DFT results

crystal	symmetry	measured	functional	formation enthalpy [eV/atom]
ScMgB	P-3m1	-	r²SCAN	-0.44
disodium sulfate	I-4	Na2SO4 (V, orthorhombic, Fddd): formation enthalpy = -331.52 kcal/mol, or -2.0537 eV/atom (298.15 K)	GGA-PBE	-1.74
Li2ZnO2	I41/acd	-	r²SCAN	-1.51
NaFe2F6	C2/m	-	GGA-PBE	-2.28
BiGa(BO3)2	R-3	-	GGA-PBE	-1.98
CoMoBr3Cl2	P-1	-	r2SCAN+rVV10	-0.85
Ce2Co3Be	R-3m	-	GGA-PBE	-0.24
Pb3Eu2Te5	I4/mmm	-	r2SCAN+rVV10	-1.07
Cs3GdS6	R32	-	GGA-PBE	-1.09
NaW2O6	P4/mmm	-	HSE	-2.13
barium copper tin sulfide	Ama2	-	r²SCAN	-0.97
NaPd2CuZn2	Cmmm	-	r²SCAN	-0.31
barium iron molybdenum oxide	P6_3mc	-	r²SCAN	-2.54
LaTh2O4N	R3m	-	r²SCAN	-3.51
TiNiAs	Pnma	-	GGA-PBE	-0.78
Pd2PtS6	P2_1/c	-	r2SCAN+rVV10	-0.35
Ra4CrO5	Cmcm	-	r2SCAN+U+rVV10	-2.50
Pa2Pt2Sn	Cmmm	-	r²SCAN	-0.91
CsPdPtSe3	C2/m	-	r2SCAN+rVV10	-0.75
Na2PtH4	I4/mmm	-	HSE	-0.44
WOF3	P4_2/mnm	-	r2SCAN+rVV10	-2.58
Th2ICl7	C2	-	r2SCAN+rVV10	-2.39
Fe4N3	R-3m	-	r²SCAN	0.00
SiNHCl7	P1	-	r2SCAN+rVV10	-0.71